Computed values

GeSi2O6 [C2, monoclinic] (uniaxially strained by +2.4% along [001]) was studied in GLLB-SC, where its computed energy band gap equals 8.08 eV.

hexagonal La2O3 ((0001) biaxial strain, ε = +1%) was studied in HSE06 hybrid DFT, where its computed energy band gap equals 5.16 eV. Measurements on unstrained La2O3 (P-3m1) find a band gap of 6.0 eV (indirect, approximate).

CoAsO3 [R3c, rhombohedral] (biaxially strained by +3% in the (0001) plane, cell otherwise fixed) was studied in DFT (PBEsol) (remark: doubtful: the gap is so narrow that the bands may be crossed or inverted), where its computed energy band gap equals 0.05 eV.

Within optB88-vdW, K2CoI4 [P21/m, monoclinic] ((001) biaxial strain, ε = -0.8%) is found to have a computed energy band gap of 0.56 eV.